Computed values

A (010) slab of B4 Be1 W4 (Cmcm, orthorhombic) was studied in PBEsol, where its surface energy σ equals 2.45 J/m2. Within r2SCAN, a (112̄1) slab of Be3 Cu1 Sc1 Zn1 (P6̄m2, hexagonal) is found to have a surface energy σ of 1.96 J/m2. A (122) slab of As2 Co1 Fe1 Hf1 Ta1 (Pmn2₁, orthorhombic) (no spin) was studied in r2SCAN (remark: may be polar), where its surface energy σ equals 2.24 J/m2. Within r2SCAN, a (211) slab of Bi2 Ge2 O7 (Fd3̄m, cubic) is found to have a surface energy σ of 0.77 J/m2. Within r²SCAN+rVV10, a (001) slab of Na4 O5 Te1 (P1̄, triclinic) is found to have a surface energy σ of 0.88 J/m2. A (210) slab of Al12 As1 I1 O24 Sr8 (P4̄3m, cubic) was studied in r2SCAN (remark: may be polar), where its surface energy σ equals 1.32 J/m2. A (213̄0) slab of Li3 N1 (P6₃/m, hexagonal) was studied in r2SCAN, where its surface energy σ equals 0.64 J/m2. Within r2SCAN, a (112̄3) slab of Ba2 Ga1 Nb1 O6 (P6₃/mmc, hexagonal) is found to have a surface energy σ of 1.16 J/m2. Within r2SCAN, a (101̄) slab of Bi11 F1 Mn1 O29 S6 (P1, triclinic) (remark: perhaps lowered by a distortion) is found to have a surface energy σ of 0.33 J/m2. Within r2SCAN, a (101̄1) slab of Co1 Ge3 Ni5 (P6₃/mcm, hexagonal) is found to have a surface energy σ of 1.77 J/m2. Within r2SCAN, a (101̄) slab of Cu1 La15 O24 (C2, monoclinic) is found to have a surface energy σ of 1.26 J/m2. Within r2SCAN, the (100) surface of Sc5Zr2Ta3Os10 (I4/mmm) is found to have a surface energy σ of 2.80 J/m2. A (100) slab of Al4 Cu5 Li1 Mg3 Se16 Zn4 (P1, triclinic) was studied in r2SCAN, where its surface energy σ equals 0.46 J/m2. A (001) slab of C2 Hf1 Ta1 (I4₁/amd, tetragonal) was studied in r2SCAN, where its surface energy σ equals 1.76 J/m2. Within r2SCAN, a (102̄) slab of Ag1 I1 Nb3 O28 Y11 (P2, monoclinic) is found to have a surface energy σ of 1.17 J/m2. A (221) slab of Mg1 Pt2 Sn3 (Pn3̄m, cubic) was studied in r2SCAN, where its surface energy σ equals 0.94 J/m2. A (111) slab of Cs1 Si20 Sr3 Zn3 (P4₂/mmc, tetragonal) was studied in r2SCAN, where its surface energy σ equals 0.86 J/m2. A (0001) slab of Cu12 O1 Ti2 (P3̄, trigonal) was studied in r2SCAN, where its surface energy σ equals 1.52 J/m2. A (110) slab of Hf1 O6 Zr3 (Cmm2, orthorhombic) was studied in r2SCAN, where its surface energy σ equals 1.87 J/m2. Within r2SCAN, a (001) slab of Au3 Pt13 Zr4 (C2/m, monoclinic) is found to have a surface energy σ of 1.05 J/m2. Within r²SCAN+rVV10, a (100) slab of Cu2 Se3 Sn1 Te1 Zn1 (Cm, monoclinic) is found to have a surface energy σ of 0.52 J/m2. A (103) slab of Ag1 I1 (I4/mmm, tetragonal) was studied in r²SCAN+rVV10 (remark: perhaps lowered by a distortion), where its surface energy σ equals 0.27 J/m2. A (111) slab of Al2 In1 Ta1 (I4/mmm, tetragonal) was studied in r2SCAN, where its surface energy σ equals 1.45 J/m2. A (111) slab of Ag1 Cl6 Cs2 Tl1 (Fm3̄m, cubic) was studied in r²SCAN+rVV10, where its surface energy σ equals 0.33 J/m2. A (120) slab of Cd1 Mg3 S4 (Pmn2₁, orthorhombic) was studied in r²SCAN+rVV10, where its surface energy σ equals 0.68 J/m2. A (011̄8) slab of Ga10 Ni3 Pt2 (R3̄m, rhombohedral) (no spin) was studied in r2SCAN, where its surface energy σ equals 1.16 J/m2. A (100) slab of Al3 O6 Ru1 (C2, monoclinic) was studied in r2SCAN (remark: may be polar), where its surface energy σ equals 1.87 J/m2. A (210) slab of Pt1 Zr1 (P4/nmm, tetragonal) was studied in r2SCAN, where its surface energy σ equals 1.66 J/m2. Within r2SCAN, a (110) slab of Al1 Ge2 Si3 Zr3 (Cmcm, orthorhombic) is found to have a surface energy σ of 1.64 J/m2. A (101) slab of Br6 Gd1 K3 (P2₁/c, monoclinic) was studied in r2SCAN, where its surface energy σ equals 0.18 J/m2. The (210) surface of ZrCu4Zn (F-43m) was studied in r2SCAN, where its surface energy σ equals 1.96 J/m2. The (102) surface of Bi2Sn2O7 (P41212) was studied in r2SCAN (remark: may be polar), where its surface energy σ equals 1.11 J/m2.